With DFT-PBE, we obtain for Sn2CGe (space group R3m) (remark: doubtful: it includes the strain energy of another functional's geometry) a formation energy of 0.66 eV per atom.
With SevenNet-l3i5 (machine-learned potential), we obtain for Sr2LaRuO6 (space group R-3) a formation energy of -2.36 eV per atom.
With PET-OMat-S (machine-learned potential), we obtain for WMoGeSi3 (space group P4mm) a formation energy of -0.30 eV per atom.
Calculations on In4PN3 (space group P-43m) with optB86b-vdW yield a formation energy of 0.05 eV per atom.
With PBE+U, we obtain for CrSO4 (space group Pnma) a formation energy of -1.98 eV per atom.
With MACE-MPA-0 (machine-learned potential), we obtain for KRbCd2O3 (space group R-3m) a formation energy of -0.89 eV per atom.
With DFT-r2SCAN, we obtain for BiTaO2Se2 (space group Cmmm) (remark: doubtful: it includes the strain energy of another functional's geometry) a formation energy of -1.21 eV per atom.
Calculations on a freestanding sheet of As2Se3 with DFT-PBE yield a formation energy of -0.12 eV per atom.
With vdW-DF-cx, we obtain for γ-In2Se3 (space group P61) (remark: doubtful: it includes the strain energy of another functional's geometry) a formation energy of -0.52 eV per atom. Experiment gives In2Se3 (phase not stated) a formation enthalpy of -326.4 kJ/mol, or -0.6766 eV/atom (298.15 K).
With SevenNet-0 (machine-learned potential), we obtain for Ba2TiNbSe6 (space group P-3m1) a formation energy of -1.42 eV per atom.
Calculations on W3CrB8 (space group P3m1) with DFT-PBE yield a formation energy of -0.36 eV per atom.
Calculations on YSiGeNbS8 (space group I-4m2) with DFT (LDA) yield a formation energy of -0.94 eV per atom.